Simulation summary

orthorhombic Ta-Cu-Ni compound Ta4Cu2Ni [Cmmm, #65] | r²SCAN | computed energy band gap: 0.00 eV
orthorhombic sodium selenide NaSe [Cmce, #64] | HSE | computed energy band gap: 1.87 eV
chalcopyrite BeSiN2 | HSE | computed energy band gap: 4.87 eV
tetragonal Ti-Zr-Pd compound TiZr3Pd2 [P4mm, #99] | GGA-PBEsol | computed energy band gap: 0.00 eV
HfSn3O8 [P2/m] | GGA-PBEsol | computed energy band gap: 1.58 eV
YScInN3 [I4mm], +1.6% biaxial strain in the (001) plane | DSH | computed energy band gap: 1.93 eV
trigonal barium lanthanum palladium phosphide BaLaPd2P2 [P-3m1, #164], at 6 GPa | HSE | computed energy band gap: 0.00 eV
CuAl2-type CuIn2, +3% shear strain between [001] and [100] | HSE | computed energy band gap: 0.00 eV
tetragonal lead cadmium selenide Pb6CdSe7 [I4/mmm, #139], -1% biaxial strain in the (110) plane | GW (G₀W₀@r²SCAN) (remark: doubtful: the step to a band edge, which was taken from another method's bands, may not hold here) | computed energy band gap: 0.86 eV
InGaPAs [P3m1] | HSE | computed energy band gap: 1.11 eV
PbHg2MgTe4 [I-4], on the lattice of CdHg2MgTe4 | r²SCAN | computed energy band gap: 0.97 eV
Nb3VS10 [Pm] | r²SCAN+D3(BJ) | computed energy band gap: 0.41 eV
V3Mo2 [I4/mmm] | HSE12+SOC | computed energy band gap: 0.00 eV
trigonal SnHf2S2Se4 [P3m1, #156], -3% biaxial strain in the (0001) plane | MS1 | computed energy band gap: 0.20 eV
Cs2KLa3Te3Se3 [P1] | HSE | computed energy band gap: 2.55 eV
tetragonal AlRbSiO4 [I-4, #82] | HSE | computed energy band gap: 6.14 eV